Ca6Zn2N [Fm-3m, no. 225] by r2SCAN (remark: metallic, and in good metals electrons carry most of the heat) -> B/G 1.87, longitudinal wave velocity 4.59 km/s, speed of sound (transverse waves) 2.56 km/s, average acoustic velocity 2.85 km/s, Θ_D 282 K, minimum phonon thermal conductivity 0.60 W/(m K)
Bi4SnS7 [Cm] by r²SCAN+rVV10 shifted to the HSE06 gap -> computed optical absorption onset relative to E_g 0.09 eV, E_onset (direct absorption, α = 10/μm) 1.30 eV, linear absorption coefficient (direct transitions, 589 nm) 31 per μm, η_max of an ideal 0.5 μm thick solar cell (direct transitions only) 22.4 %
Sr2Ca3Mg [Cmmm, no. 65] by r2SCAN (remark: metallic, and in good metals electrons carry most of the heat) -> B/G 1.95, longitudinal wave velocity 3.68 km/s, speed of sound (transverse waves) 2.03 km/s, average acoustic velocity 2.27 km/s, Θ_D 192 K, minimum phonon thermal conductivity 0.35 W/(m K)
C8H17ClF2N3O2P [P-1, no. 2] by r²SCAN+rVV10 -> average Bader volume per F atom 15.6 Å3